Calculated properties

crystal & system & method & remark & magnitude of the difference between its faces' vacuum levels [eV] \\
\hline
unsupported (010) nanosheet comprising 6 cationic layers of antipolar Pbca-HfO$_2$ & indexing cell 10.0 Å × 5.2 Å × 5.0 Å, H$_2$O uptake of 2 per 50 Å² per side & PBEsol on r²SCAN+rVV10 geometries & not checked against measurements; sensitive to the arrangement of H & 0.01 \\